Calculated properties

| compound | symmetry | system | functional | remark | result |
|---|---|---|---|---|---|
| amorphous InGaZnO4 (cooled at 3 K/ps) | - | H atom (neighbours Zn at 1.74 Å (which has 4 O), In at 1.85 Å (4 O); nearest O at 2.42 and 2.50 Å) at an O vacancy with one H 2.4 Å away (charge -1; as H on metal; the missing O was bonded to 2 Ga and 1 Zn; the metals nearest to the vacant site are Zn at 1.4 Å, Ga at 1.4 Å, Ga at 2.0 Å, Zn at 3.4 Å and Zn at 3.7 Å) | LAK on r²SCAN geometries | such values missed their lab check, which had only other elements; a learned potential made the glass; it may ionize in a larger cell; metals trap two of the electrons, and in HSE06 such forms are almost never as stable as charge +1; the sign means little, as η is near 1 | electric quadrupole coupling constant C_Q of the ²H nucleus 0.040 MHz; η (EFG) 0.91 |
| NbI5 adsorbed on Si-terminated NbSi2(10-12) precovered with 5.2 I per nm² | - | 1.53 nm² cell | RPBE//rev-vdW-DF2 | the same calculation in rev-vdW-DF2 missed its lab check on clean surfaces; it may split as it lands; an adsorbed state may be short-lived; it binds differently on the clean surface | adsorption energy penalty vs. the clean surface (positive = weaker binding) 1.67 eV |
| SiCl4 adsorbed on Si-terminated ZrSi2(021) (c < a < b) | - | - | rev-vdW-DF2 | - | ΔZPE_ads 0.02 eV; Bader net charge Q_ads -0.06 e; work function change upon adsorption at one adsorbate per 0.92 nm² -0.12 eV; upper end of the adsorbate's harmonic vibrational spectrum 593 cm⁻¹ |
| interstitial O in amorphous In-Ga oxide (In:Ga = 3:1) | - | - | DD-PBE0 | a learned potential made the glass; not checked against measurements; it may sooner change its charge at some sites; a lower hop is often missed | standard deviation over sites of the lowest single-hop barrier (charge -2, the spare oxide ion moves on) 0.33 eV |
| NbN (niobium nitride) | P-6m2, no. 187 | interstitial Pd (Pd_i) diffusion | RPBE on r²SCAN geometries | not checked against measurements | migration barrier within the (001) plane 1.72 eV; upper-bound activation energy for migration in three dimensions 2.38 eV; transition-state solution energy of Pd, highest saddle, vs. elemental bulk Pd 12.41 eV |
| the reaction Al(N(CH3)2)3Cl* → Al(N(CH3)2)2Cl* + N(CH3)2* on Al-terminated D023-ZrAl3(110) | - | - | rev-vdW-DF2 | - | breaking Al-N bond distance at the TS 2.74 Å; ν‡ (magnitude of the imaginary frequency, fixed slab) 85 cm⁻¹; q_ads(TS), net Bader charge -1.64 e; ZPE difference between transition state and initial state -0.05 eV |
| wurtzite AlN | P63mc | Zn on Al's site next to Zr on Al's site, charge -1, spin 1/2, about Cs symmetry, nucleus: Al with 4 N at 1.82 to 1.90 Å, 3.14 Å from the atom with the most spin, mean of 2 alike | PBEsol on HSE06 geometries | the isotropic part lacks core polarization | isotropic ²⁷Al HFCC 3.97 MHz; axial part b of the aluminum-27 hyperfine interaction (A∥ = A_iso + 2b) 0.97 MHz |
| CH2CH2OH* on hfac-precovered Ir(111) (1.9 hfac/nm²) | - | 1.61 nm² cell, hfac: hexafluoroacetylacetonate | rev-vdW-DF2 | - | minimum adsorbate–surface C–Ir distance 2.13 Å; minimum adsorbate–surface O–Ir distance 2.15 Å; longest C-H bond length in the adsorbate 1.11 Å; r(C–C) within the adsorbate 1.51 Å; adsorbate C–O bond length 1.47 Å; adsorbate O–H bond length 0.99 Å |
| α-quartz SiO2 | P3_221, no. 154 | nearest-neighbor B_Si–Zr_Si pair, lowest-energy configuration for each charge state | hybrid DFT (HSE06) | the supercell may bias an open shell's anisotropy; not checked against measurements | slope of the defect formation energy versus biaxial strain in the (001) plane (tensile positive) for charge state 0 -18 meV/%; minimum ∂E_form/∂ε over orientations, uniaxial tension along [100] with lateral relaxation, charge state 0 -43 meV/%; dE_f/dε for uniaxial stress ∥ [100] (ε > 0 in tension, q = 0, max. over orientations) 48 meV/% |
| interstitial O near the interface of amorphous HfO2 on amorphous In2O3 | - | 1.4 Å into the amorphous In2O3 from interface 1, bonded to 2 In + 1 O at charge +2, bonded to 4 In at charge -2 | HISS | one site in one model; a metastable level in HSE06; the glass itself may hold the carrier; includes a wider rearrangement of the stack; the defect moves or rebonds away from this site; not converged with the cell's size; its depth differs with its charge; the same calculation in HSE06 missed its lab check | defect level (+2/+1) above EV of a-In2O3 2.47 eV |
| interstitial oxygen near the interface between amorphous SiO2 and amorphous InGaZnO4 in model 2 | - | amorphous SiO2 layer, 1.9 Å away from interface 2, bonded to 1 oxygen when the charge is +1, and to 1 indium and 1 silicon when it is -2 | HISS | one site in one model; shallow levels aren't counted; includes a wider rearrangement of the stack; the defect moves or rebonds away from this site | stable charge state at the VBM of amorphous InGaZnO4 1 e; q at EF = E_CBM of amorphous InGaZnO4 -2 e |
| formation of SiH2N(CH3)2* and H* from SiH3N(CH3)2* on the Ni/Si-terminated NiSi(111) slab with N(CH3)2 preadsorbed at a surface density of 3.5 nm⁻² | - | cell cross-section 1.16 nm^2 | harmonic transition-state theory on r²SCAN+rVV10//rev-vdW-DF2 | the same calculation in rev-vdW-DF2 missed its lab check on clean surfaces' barriers; the barrier may be far too high, as the path may not begin at the reactant's lowest pose; getting through the layer probably has a higher barrier; may be too fast, as any rise to the separated fragments isn't counted | base-10 logarithm of the reaction probability per incident gas molecule at 300 °C, if not blocked by the layer -4.1 |
| clean β-Si3N4(0001) slab | - | surface N atom (bonded to 2 Si, and to Si of the adsorbate; 0.3 Å below the adsorbate-free surface's top heavy atom) beside the adsorbed product of the step SiCl3* → SiCl2* + Cl* (earlier: Si2Cl6 dissociates at its bond to SiCl3; SiCl3 = trichlorosilyl), θ = 0.67 nm⁻² | PBEsol ΔSCF on r²SCAN+rVV10 geometries | its lab check passed, but had no case like this; the surface is metastable, as it has a lower form; the product may have lower forms | N 1s binding energy (referenced to the vacuum level of the adsorbate-free surface, calibrated to one measured line) 403.07 eV; N 1s CLS relative to the substrate component 0.26 eV |
| the reaction MoF6* + SiI3* → MoF5* + SiFI3* on Mo/Si-terminated tetragonal MoSi2(110) | - | - | rev-vdW-DF2 | this method puts whole depositions too far uphill | reaction energy with each species adsorbed separately -2.09 eV |
| amorphous In-Ga oxide (In:Ga = 1:1) | - | O atom (bonded to 3 In and 1 Ga; 2.71 Å from the defect) at an O vacancy holding one H (charge -1; as H on metal; the missing O was bonded to 1 In and 3 Ga; nearest metals In at 1.5 Å, Ga at 1.7 Å, Ga at 2.1 Å, Ga at 2.7 Å and Ga at 3.0 Å) | LAK on r²SCAN geometries | such values missed their lab check; a learned potential made the glass; metals trap two of the electrons, and in HSE06 such forms are almost never as stable as charge +1; includes a lasting rearrangement of the glass | ¹⁷O quadrupole coupling constant (C_Q) -1.36 MHz |
| zinc blende ZnS doped with 16.7% Ca on the cation sites | - | relaxed lattice parameters and positions (zero stress), one Zn40Ca8S48 SQS, no configurational averaging | DFT (LDA) | not checked against measurements | energy relative to the wurtzite-type (B4) structure 7.9 meV per formula unit |